crystal; case; functional; remark; shortest adsorbate-surface Mo-Mo bond length [Å]; intra-adsorbate Mo–F bond length [Å]
adsorbed MoF on Mo(110) with preadsorbed C at 10.7 atoms/nm²; A = 1.12 nm²; rev-vdW-DF2; "the surface itself rearranges; the layer rearranges into a lower form than its reference; the layer has a lower arrangement that the search missed; may include a further rebuilding of the surface"; 2.70; 1.88